DFT results

Cu3Ni2Ru2 (R3m, rhombohedral), point defect Ag_{Ru} (next to 6 Cu and 6 Ru), 25% Ag doping; r2SCAN meta-GGA; near-Fermi-level density of states (DOS, window half-width ≈ 0.4 eV): 0.905 states/eV per atom